DFT results

LAK on r²SCAN geometries run on 4H-SiC (space group P6₃mc) in which As replaces 2.78% of the C atoms (1.3×10²¹ cm⁻³), periodic array of neutral dopants, site beside 4 Si (hexagonal), at the undoped r2SCAN lattice, site symmetry 3m, no spin-orbit coupling (remark: not checked against measurements; another form is close in energy, and other methods may prefer it) finished: dopant scattering potential for electrons (rms matrix element times cell volume, between states 0.79 Å⁻¹ apart and 0.40 eV from the band edge) = 87 eV Å³